Simulation summary

compound; space group; case; method; result
1T-niobium disulphide; -; C dopant on a S site, 5.56% C-doped; rVV10; density of states within about 0.4 eV of the Fermi energy 0.514 states/eV per atom
Au3InSbBi; P21/m; (100) surface, 14.8 Å film; PET-OMat-S (machine-learned potential); specific surface energy 0.3 J/m2